DFT results

compound, system, functional, remark, "fracture-surface segregation energy of an antisite atom in NiSi2, from a bulk substitutional site to the NiSi2 fracture surface, negative if bound [eV]"
substitutional Ni at a Si site of the coincidence interface joining Si-terminated NiSi2(111) to N-terminated TiN(111), "interface supercell with 7:12 surface cells, twist 10.9°, TiN strain components -2.8% and -2.8%, 1 antisite atom per 0.88 nm²", r²SCAN, "not checked against measurements; an idealized interface, with no sites tried inside the TiN; the conductor would break within itself first; the fracture surfaces are metastable", 0.01